First-principles data

According to r²SCAN with independent particles and HSE06's gap, at long wavelengths, β-GaSe [P63/mmc] has a Δn(ω→0) in the IPA of 0.015 and an index of refraction n(λ → ∞) at the independent-particle level of 2.73. As measured, GaSe (phase not stated) has a size of the birefringence of 0.35 (at 1000 nm, approximate value) and a refractive index of 3 (at 514 nm, coarsely rounded value).
At the r²SCAN with independent particles and HSE06's gap, at long wavelengths level, tetragonal Be2GeSiN4 [I-4, #82] shows a Δn(ω→0) in the IPA of 0.000 and an index of refraction n(λ → ∞) at the independent-particle level of 2.10.
At the r²SCAN with independent particles and HSE06's gap, at long wavelengths level, 4H-GaN [P63mc, #186] shows a Δn(ω→0) in the IPA of 0.014 and an index of refraction n(λ → ∞) at the independent-particle level of 2.23. As measured, GaN (wurtzite, P63mc) has a refractive index of 2.4 (at 555 nm, 300 K).
According to r²SCAN+U with independent particles and r²SCAN+U's gap, at long wavelengths, orthorhombic Ba2CuO3 [Immm, #71] has a Δn(ω→0) in the IPA of 0.772 and an index of refraction n(λ → ∞) at the independent-particle level of 2.42.
According to r²SCAN with independent particles and HSE06's gap, at long wavelengths, tetragonal Pb4Lu2O7 [P-42m, #111] has a Δn(ω→0) in the IPA of 0.110 and an index of refraction n(λ → ∞) at the independent-particle level of 2.34.
At the r²SCAN+D4 with independent particles and HSE06's gap, at long wavelengths level, orthorhombic GeSe2 [Ibam, #72] shows a Δn(ω→0) in the IPA of 0.327 and an index of refraction n(λ → ∞) at the independent-particle level of 2.42. Experimentally, GeSe2 (phase not stated) has a refractive index of 2.65 (at 589 nm, least principal value).
According to an independent-particle absorption spectrum (r²SCAN, shifted to HSE06's gap), SrSb4Te6I2 [C2221] has a Δn(ω→0) in the IPA of 0.209, a spread in the absorption edge across light polarizations of 0.30 eV, an index of refraction n(λ → ∞) at the independent-particle level of 3.63, an IPA optical dielectric constant of 13.17, a photovoltaic efficiency limit for an absorber thickness of 50 nm of 21.4 % and a computed absorption onset relative to the band gap of 0.18 eV.
At the r²SCAN+D4 with independent particles and HSE06's gap, at long wavelengths level, trigonal GaGeSe [P-3m1, #164] shows a Δn(ω→0) in the IPA of 0.082 and an index of refraction n(λ → ∞) at the independent-particle level of 3.05.
According to r²SCAN+U with independent particles and r²SCAN+U's gap, at long wavelengths, Cu3VO4 [I-42m] has a Δn(ω→0) in the IPA of 0.073 and an index of refraction n(λ → ∞) at the independent-particle level of 3.28.
At the r²SCAN+rVV10 with independent particles and HSE06's gap, at long wavelengths level, tetragonal Ba2PrAsS2 [I4/mmm, #139] shows a Δn(ω→0) in the IPA of 0.663 and an index of refraction n(λ → ∞) at the independent-particle level of 3.02.
At the r²SCAN with independent particles and HSE06's gap, at long wavelengths level, trigonal W2S7 [P3m1, #156] shows a Δn(ω→0) in the IPA of 0.606 and an index of refraction n(λ → ∞) at the independent-particle level of 3.03.
At the r²SCAN+U with independent particles and r²SCAN+U's gap, at long wavelengths level, WMoO4 [Cmmm] shows a Δn(ω→0) in the IPA of 0.529 and an index of refraction n(λ → ∞) at the independent-particle level of 2.64.
According to r²SCAN with independent particles and HSE06's gap, at long wavelengths, CuHgTeI [Pmma] has a Δn(ω→0) in the IPA of 0.360 and an index of refraction n(λ → ∞) at the independent-particle level of 2.74.
At the r²SCAN+rVV10 with independent particles and HSE06's gap, at long wavelengths level, orthorhombic Ga5As5H5IBr4 [Pmn21, #31] shows a Δn(ω→0) in the IPA of 0.181 and an index of refraction n(λ → ∞) at the independent-particle level of 2.30.
According to r²SCAN with independent particles and HSE06's gap, at long wavelengths, monoclinic LiMg11HgAu5Al6O24 [P2/m, #10] has a Δn(ω→0) in the IPA of 0.275 and an index of refraction n(λ → ∞) at the independent-particle level of 2.23.
At the r²SCAN+U with independent particles and r²SCAN+U's gap, at long wavelengths level, orthorhombic perovskite CaMnO3 shows a Δn(ω→0) in the IPA of 0.024 and an index of refraction n(λ → ∞) at the independent-particle level of 2.85.